Calculated properties

## non-crystalline In–Ga–Zn oxide with [In]:[Ga]:[Zn] = 2:3:1, O atom (bonded to 3 In and 1 Zn; 3.32 Å from the defect) at an O vacancy holding one H (charge +1; as H on metal; the missing O was bonded to 3 In; nearest metals In at 2.0 Å, In at 2.1 Å, In at 2.4 Å, Ga at 3.1 Å and Zn at 3.3 Å)
HSE06 on r2SCAN geometries results
remark: such values missed their lab check; a learned potential made the glass
C_Q (e²qQ/h) of ¹⁷O: -2.46 MHz

## wurtzite GaN [P63mc], Cu on Ga's site, neutral, 2 unpaired electrons
r2SCAN + T-matrix results
remark: not checked against measurements; leaves out scattering by the defect's spin or reorientation; rough, as its electronic state depends on the k-points
lowest-lying phonon scattering resonance frequency, phase-shift derived, sharp or broad: 8.0 THz

## clean GaAs (111)B substrate with the (2×2) surface structure, reaction Ga(C2H5)3(g) → Ga(C2H5)2* + C2H5* (dissociative adsorption) at two atoms of one trimer (bare As and bare As), 1.66 nm² supercell
RPBE//r2SCAN+rVV10 results
remark: r2SCAN+rVV10 missed its lab check on barriers; other bonds change too
reverse barrier height Eb,rev: 0.51 eV

## sulfur-doped germanium (Fd-3m) with a substitutional dopant concentration of 3.4×10²⁰ cm⁻³ (0.781 at.%), non-SOC calculation, ordered array of neutral impurities, host at its undoped r2SCAN lattice constants, conduction band edge defined at L
TASK on r2SCAN geometries results
remark: not checked against measurements; the band edge that is followed isn't the host's outermost in this method; its carriers are neither clearly free nor bound
theoretical energy gap change due to doping, between the band edges of host character: -0.034 eV

## monoclinic HfO2 [P21/c], Cu at an interstitial site next to a substitutional Zr impurity at the Hf site, charge +3, atom: Cu with 4 O at 1.82 to 1.83 Å and 2 Hf at 2.58 Å, part of the defect
DFT-r2SCAN results
QTAIM atomic charge of Cu in the ground state: 1.13 e

## Si(100)-(2×1) with the dangling bond of every dimer atom saturated by one F, Si atom (in SiH4, which has no bond to the surface; bonded to 4 H) of reacted Si2H6 (split into H4Si (with no bond to the surface) and FH2Si (with F from the slab, on Si)), θ = 0.85 nm⁻²
r2SCAN on r2SCAN+rVV10 geometries results
remark: other products may be lower
Q_Bader of Si (ground state): 2.58 e
net Bader charge of the core-ionized silicon atom, core-hole charge included: 1.73 e
number of electrons gained by the adsorbate on core-hole formation from Bader analysis, which overestimates the charge transfer: 0.30

## fully OH-capped 4H-SiC(0001) surface, one OH per topmost Si, ordered monolayer of the aminosilane C16H34F3NSi (O-H* + R-SiMe2(NMe2) → O-SiMe2R* + HNMe2, R = 12,12,12-trifluorododecyl), surface density 3.05 molecules per nm², 1 in each cell
r2SCAN+rVV10 on rev-vdW-DF2 geometries results
remark: not checked against measurements; on the hexagonally stacked one of this polytype's two terraces; the reference surface relaxed to a lower form
energy change per molecule on reaction of the gas with the uncoated surface (negative if energy is released): -0.99 eV

## Si0.5Ge0.5(100) with Si–Ge dimers carrying OH on Si and H on Ge, on alternate sides of the row, etch step (*GeH)(*Si)2Si(OH) + HBr(g) → (*GeH)(*Si)SiBr(OH) + *SiH (HBr breaking the Si-Si back bond), initial-state d(Si–O) = 1.66 Å, d(Si–Si) = 2.35, 2.37 Å, d(Si–Ge) = 2.47 Å, 1.22 nm² surface cell
r2SCAN+rVV10 results
remark: this method missed its lab check on barriers; a lower path may exist; one random arrangement of the alloy; other bonds change too
activation energy from the adsorbed state: 1.37 eV
energy of the transition state relative to the isolated reactants: 0.92 eV
transition-state energy relative to the final state, ETS − EFS: 1.50 eV